Compound, Space group, Theory, Remark, ΔH_mix relative to MgSe (F4̄3m) and CaSe (F4̄3m) [meV/atom]
calcium magnesium selenide CaMg₅Se₆, "Cm, no. 8", r²SCANh, doubtful: it includes the strain energy of another functional's geometry, 16.01